First-principles data

Compound	Symmetry	Case	Method	Remark	Result
Cd2GaNO2	Cmc21	-	SevenNet-l3i5 (machine-learned potential)	-	bulk modulus B 117 GPa
LaPtGa<sub>2</sub>	-	(001) film, thickness ≈ 9 Å, indices referred to the ordered cell, Sn substituted for the outermost Ga	hybrid DFT (HSE06)	-	mean density of states in a window of roughly ±0.2 eV centred on E<sub>F</sub> 0.600 states/eV per atom
(10-10) LaRuZn surface	P-62m	slab thickness = 6.0 Å	r2SCAN+rVV10+SOC	-	mean density of states in a window of roughly ±0.2 eV centred on E<sub>F</sub> 0.499 states/eV per atom
Sr<sub>2</sub>CaPbSe<sub>4</sub>	P2/m	neutral calcium-on-lead antisite defect, supercell size: 32 atoms, reference: pure elements	SCAN+rVV10	doubtful: it includes the strain energy of another functional's geometry	formation energy E<sub>f</sub> -3.50 eV
CoTa<sub>2</sub>Se<sub>6</sub>	C2/m	-	r2SCAN+rVV10	-	lattice parameter a 12.72 angstrom; lattice constant b 3.356 angstrom; lattice constant c 10.43 angstrom; theoretical density 7.594 g cm⁻³; mean nearest-neighbour (NN) spacing 2.449 angstrom; conventional unit cell angle β 118.5 deg
MoN	P6<sub>3</sub>/mmc	arsenic atom occupying a molybdenum lattice site (site 1 of 2), 1 out of 16	DFT (r2SCAN)	-	lattice parameter a 2.855 angstrom; lattice constant c 11.54 angstrom; atomic volume change ΔΩ/Ω<sub>0</sub> 1.959 %
(100) LaCo<sub>2</sub>AsN surface	Cmcm	slab thickness = 7.5 Å	hybrid DFT (HSE06)	-	magnetic moment per atom 0.80 μ_B/atom
Ga6Al2P5As3	Pm	neutral P interstitial, 32-atom cell, from the pure elements	DFT (r2SCAN)	-	formation energy E<sub>f</sub> 3.21 eV
Zr2TiVC4	R3m	(11-20) surface, 6.3 Å film	DFT-PBEsol	-	calculated E<sub>g</sub> 0.00 eV
Bi<sub>2</sub>O<sub>2</sub>Te	I4/mmm	magnesium atom occupying a bismuth lattice site, doped with 25% magnesium	hybrid DFT (HSE06)	-	calculated largest spacing between adjacent energy levels near the Fermi level 0.409 eV; calculated occupied-unoccupied gap 0.000 eV
Hf<sub>2</sub>Pt<sub>9</sub>Ga	P4/mmm	neutral platinum monovacancy (site 3 of 4), supercell size: 24 atoms, reference: pure elements	rMS-RPBEl	doubtful: it includes the strain energy of another functional's geometry	formation energy E<sub>f</sub> 2.51 eV
cubic perovskite BaNbO<sub>3</sub>	-	zirconium atom occupying a niobium lattice site, doped with 25% zirconium	DFT-PBEsol	-	mean density of states in a window of roughly ±0.4 eV centred on E<sub>F</sub> 0.244 states/eV per atom